Computed values

H3PO4-promoted aqueous-phase hydrolysis of the Si-O linkage in the Si(OSiH3)2Cl-OSiH3 cluster representing SiO2, 3 further explicit waters, etchant at 1 mol/L, associative path | LC-ωPBE-D3(BJ)/SMD//B3LYP-D4 (remark: this method missed its lab check; the change with temperature is unreliable) | log10(k_Eyring/s⁻¹) per bond at 80 °C with 1 mol/L etchant: -0.4 | log10(k_Eyring/s⁻¹) per bond at 160 °C with 1 mol/L etchant: -0.2
amorphous 5:1:3 indium-gallium-zinc oxide, 8 Ga atoms, defect-free, quenched sample 1 | r²SCAN (remark: not checked against measurements; a learned potential made the glass) | SD over atoms of the Ga 1s chemical shift (initial state): 0.25 eV | lowest initial-state Ga 1s core-level shift (CLS) with respect to the mean binding energy: -0.42 eV | maximum initial-state Ga 1s binding-energy shift relative to the mean over these atoms: 0.37 eV
clean, unfunctionalized surface of amorphous Al2O3, methoxo(methyl)bis(methylcyclopentadienyl)hafnium adsorbed, 1.11 nm² cell, gas at 10 Pa | transition-state theory on r²SCAN+rVV10 (remark: one patch of a glass that a learned potential made; the adsorbed molecule has a nearly broken bond) | lg θeq for molecular adsorption at 250 °C, with no reactions considered: 0.0
isolated neutral Cl–Pb atom pair, lowest electronic state found, spin-unrestricted | scalar-relativistic r²SCAN | mean-square total spin ⟨S²⟩ at a distance of 0.7 Å: 0.76 | mean-square total spin ⟨S²⟩ at a distance of 0.8 Å: 0.76 | mean-square total spin ⟨S²⟩ at a distance of 0.9 Å: 0.76 | mean-square total spin ⟨S²⟩ at a distance of 1 Å: 0.76 | mean-square total spin ⟨S²⟩ at a distance of 1.1 Å: 0.76 | mean-square total spin ⟨S²⟩ at a distance of 1.2 Å: 0.76
SiC (P63mc), 4H polytype, in biaxial tension in (11-20), equal strains in the plane, free along its normal | RPBE (remark: not checked against measurements) | theoretical strength σth under biaxial loading (first maximum of true stress vs. strain): 41.0 GPa | biaxial engineering strain at peak stress: 16 %
Si(001)-(2×1)-Cl surface, reaction H(g) + Cl* → HCl(g) (abstraction by a radical) at a surface Ge atom next to Ge, 2.36 nm² cell | r²SCAN+rVV10 | zero-point energy correction to the activation energy from the adsorbed state: -0.02 eV | ZPE correction to the transition state energy, referenced to the separated reactants: 0.02 eV | ZPE correction to the adsorption energy of the unreacted adsorbed state: 0.03 eV | change in the reaction energy on including ZPE, for separated reactants going to separated products: 0.14 eV
lone aluminum atom adsorbed on the (311) plane of its own fcc crystal (Al), in a larger cell of 132 sites, ideal cut | PBEsol (remark: the same calculation in r2SCAN missed its lab check; a lower path may exist; no saddle was resolved above the path's highest minimum; the saddle point is unconfirmed) | barrier height for migration crosswise to [0-11]: 0.83 eV
bare TiN(100) surface, reaction WF6 → WF5* + F* at a full inhibitor layer of butanethiol (bound by BuSH → C4H9S* + ½ H2; 5.6 per nm²), 1.78 nm² cell, gas at 10 Pa | transition-state theory on rev-vdW-DF2//r²SCAN+rVV10 (remark: not checked against measurements; an unconfirmed saddle; other bonds change too; the inhibitors move aside, over an unknown barrier; the reference layer relaxed to a lower form; with estimated vibrations) | decadic logarithm of the reverse reaction rate constant, k in s⁻¹, at 400 °C: 1.7
m-ZrO2(-111) hydroxylated with 4.5 bridging OH nm⁻², reaction O-H* + MoCl5 → O-MoCl4* + HCl at a full inhibitor layer of bis(dimethylamino)dimethylsilane (bound by SiMe2(NMe2)2 + H* → SiC4H12N* + C2H7N; 2.3 per nm²), 1.33 nm² cell, gas at 10 Pa | transition-state theory on optB88-vdW//r²SCAN+rVV10 (remark: not checked against measurements; a structure isn't fully relaxed; from a constrained structure, not a true saddle; the reference layer relaxed to a lower form; with estimated vibrations) | Arrhenius Ea of the reaction from the adsorbed state at 400 °C: 3.40 eV | decadic logarithm of the rate coefficient in s⁻¹ for reaction out of the adsorbed state at 400 °C: -13.0 | log10 of the reaction probability at 400 °C: -26.4
GaSb (F-43m), coherent twin boundary on (111), a rotation twin, under 3% tensile strain along the plane's normal, counting the work against that constant stress, repeated every 36 Å | r²SCAN (remark: not checked against measurements; a shift away from the gap comes only from the repetition) | calculated BGN: 0.000 eV | VBM shift relative to the perfect crystal: 0.010 eV | conduction-band-edge shift with respect to the defect-free crystal, ΔE_CBM: 0.010 eV
B4C (Cm), N at an interstitial site | HSE06 (remark: a lower state may be missing; the host's gap may be too narrow; this method missed its lab check) | trap level Et − Ev (0/-): 1.14 eV | trap depth Ec − Et (0/-): 2.65 eV
gas-phase dissociative electron attachment e⁻ + SiH2(OMe) → SiH2 + OCH3⁻ | CCSD(T)//ωB97X-D3(BJ) (remark: not checked against measurements) | thermochemical threshold at 0 K: 2.18 eV
a-InGaZnO4 obtained at a quenching rate of 3 K ps⁻¹, O atom (bonded to 2 In and 1 Ga; 3.15 Å from the defect) at an O vacancy (charge 0; the missing O was bonded to 1 In and 2 Ga; nearest metals Ga at 1.5 Å, Ga at 1.7 Å, In at 2.4 Å, In at 3.2 Å and Ga at 3.6 Å) | LAK on r²SCAN geometries (remark: such values missed their lab check; a learned potential made the glass) | C_Q(¹⁷O): 5.09 MHz
aqueous conversion of [ScF2(H2O)4]⁺ (octahedral, singlet) to [ScF2(H2O)6]⁺ (dodecahedral, singlet), balanced by liquid water | PBE0-D3(BJ)/SMD//B3LYP-D4 with no outer waters (remark: not checked against measurements) | change in standard Gibbs free energy at 25 °C: 42.8 kJ/mol
isolated neutral O–Cu atom pair, lowest electronic state found, the interaction energy over the bare nuclei's repulsion | scalar-relativistic r²SCAN (remark: not checked against measurements) | interatomic screening function at 1.5 Å separation: -0.00121
Ni(CO)3 adsorbed on Al/Ni-terminated NiAl(110) | optB88-vdW//rev-vdW-DF2 (remark: the same calculation in rev-vdW-DF2 missed its lab check) | ΔEf [Ni(s), CH4(g), H2O(g), H2(g) reference]: 4.31 eV
AlMe3 adsorbed on bare Si(100), with buckled dimers (p(2×2)), coverage 0.85 per nm², reacted: split into AlC2H6 (on Si) and CH3 (on Si), 1 Al-C bond opened | r²SCAN+rVV10 (remark: this method missed its lab check; counts from the monomer, though the vapour can be largely dimers) | ΔE_ads, reactive, from the gas phase (exothermic < 0): -2.84 eV
zinc-blende InSb, substitutional Y on the In site, with the pure elements as reservoirs | r²SCAN+rVV10 with HSE06 band edges (remark: an unsure finite-size correction; not checked against measurements) | defect formation energy E^f for a mid-gap Fermi level: -0.67 eV | favoured charge state with the Fermi energy at the middle of the band gap: 0.00 e
scission of surface-bound Rh(PF3)2 into surface-bound Rh(PF3) and PF3 on Rh(211) | harmonic transition-state theory on r²SCAN+rVV10//rev-vdW-DF2 (remark: the same calculation in rev-vdW-DF2 missed its lab check on barriers; the saddle is mainly another motion than the bond's breaking; the slab's lower magnetic state isn't used) | log10 of the rate constant of the forward reaction in s⁻¹ at 200 °C: 11.6 | log10 of the rate constant of the forward reaction in s⁻¹ at 300 °C: 11.7 | log10 of the rate constant of the forward reaction in s⁻¹ at 400 °C: 11.8 | log10 of the reverse rate coefficient in s⁻¹ per surface site at 300 °C, for unit coverages of the reacting species: 10.5
Co monomer on a monolayer of Ti strained pseudomorphically to Ta(110) | transition-state theory on RPBE with PBEsol's prefactor (remark: not checked against measurements; functionals disagree on its spin; the added element's arrangement is assumed; the prefactor is assumed, and may be tenfold off) | single-path rate of place exchange between adatom and surface atom at 25 °C: 7.6e-07 s⁻¹ | single-path rate of place exchange between adatom and surface atom at 100 °C: 0.0037 s⁻¹ | single-path rate of place exchange between adatom and surface atom at 250 °C: 60 s⁻¹ | single-path rate of place exchange between adatom and surface atom at 400 °C: 13000 s⁻¹
3-atom Al cluster on the clean buckled-dimer Ge(100)-p(2×2) surface, unreacted with the surface | rev-vdW-DF2 (remark: the same calculation in r2SCAN+rVV10 missed its lab check; may include a change of the surface itself) | energy of the heaped or upright form less the flat-lying form: 1.41 eV
wurtzite AlN, C at an interstitial site, net spin 1 μB at charge -1 and 0 μB at charge -2, in a metastable form at charge -1 | r²SCAN (remark: such energies were too low in their lab check) | vertical emission energy for radiative electron capture at charge state -1: 0.22 eV | vertical photoionisation energy for electron release from charge state -2: 2.06 eV | vertical optical emission energy, defect to valence band, charge -2 before capture: 2.85 eV | vertical absorption energy for exciting a valence band electron to the defect at charge -1: 4.69 eV
unsupported 8-cation-layer (110) slab cleaved from ferroelectric o-HfO2 (Pca21), polar axis c, 2×1 cell, bare | one-shot HSE06 on r²SCAN+rVV10 orbitals and geometries (remark: not checked against measurements) | surface formation energy (mean of both faces): 1.66 J m-2 | relative energy with the bulk monoclinic (P21/c) phase set to zero: 545.7 meV per cation | bulk energy of the parent phase with respect to monoclinic P21/c bulk: 71.9 meV per cation
GeAsSe (Pnna), P at an interstitial site | HSE06 (remark: a lower state may be missing; a further charge may be stable; this method missed its lab check) | minimum stable charge state: -1 e
CH2OH(a) → HCHO(a) + H(a) on the Si-terminated (112) face of the tetragonal polymorph of WSi2 | r²SCAN+rVV10//rev-vdW-DF2 (remark: the same calculation in rev-vdW-DF2 missed its lab check) | intrinsic activation energy of the surface step, from the adsorbed reactant: 0.82 eV
cubic Sc2O3 (Ia-3), substitutional C on the Sc site, on the 24d site with 6 O neighbours at a mean 2.12 Å | r²SCAN with HSE06 band edges (remark: this method missed its lab check on levels) | zero-phonon line energy E_ZPL for capture of a hole by the defect with charge -1: 3.58 eV | dFC (hole capture, initial charge state -1): 1.51 eV | mean phonon energy ħω for hole capture at q = -1: 89 meV | classical hole capture barrier (q = -1): 0.70 eV | 300 K emission peak width (FWHM) for capture of a VBM hole by the -1 charge state: 0.89 eV
an isolated pair of neutral C and Cr atoms, lowest electronic state found | scalar-relativistic r²SCAN | HOMO energy at 1.4 Å: -3.74 eV
isolated neutral Ne–Y atom pair, lowest electronic state found, relative to the separate atoms | scalar-relativistic CCSD(T) (remark: not checked against measurements) | pair potential V(r) at r = 1.5 Å: 9.379 eV | pair potential V(r) at r = 1.6 Å: 6.192 eV | pair potential V(r) at r = 1.8 Å: 2.734 eV | pair potential V(r) at r = 2 Å: 1.299 eV | pair potential V(r) at r = 2.2 Å: 0.756 eV | pair potential V(r) at r = 2.4 Å: 0.450 eV
polar orthorhombic (Pca21) ZrO2 with Ce on 6.25% of the cation sites, (001) film at -2% biaxial strain, one quasi-random Zr30Ce2O64 cell, uniform polarization reversal through the tetragonal structure | r²SCAN+rVV10 (remark: this method missed its lab check; real films switch at far lower fields) | intrinsic coercive field from the maximum slope of the switching path, forward: 9.4 MV/cm | Ec,int from the path's maximum slope, backward direction: 8.9 MV/cm
5-layer stack of WSe2 in AbA BaB CbC BcB CbC stacking, sites lettered from the bottom, anions in capitals | LDA (remark: not checked against measurements; the LDA lacks long-range dispersion) | interlayer binding energy Eb per interface: 13.18 meV Å⁻²
gas-phase dissociative electron attachment e⁻ + SiBr(OMe)2 → SiBr(OMe) + OCH3⁻ | ωB97M-V//ωB97X-D3(BJ) (remark: not checked against measurements) | thermochemical threshold at 0 K: 1.22 eV
BaZrO3 perovskite, (001) film at +3% biaxial strain, space group Ima2, pseudocubic axes a ≤ b, single domain at 0 K and fixed strain | r²SCAN+rVV10 with PBEsol's Born charges and ε∞ (remark: not checked against measurements; functionals disagree on how polar it is; the cell is polar, so this may be a frozen ferroelectric's response; its symmetry isn't settled) | out-of-plane differential permittivity averaged over fields from −1 to +1 MV/cm: 37.1 | through-thickness polarization induced by a 1 MV/cm field: 3.20 μC/cm² | stored energy density U (E = 1 MV/cm, out of plane): 1.59 J/cm³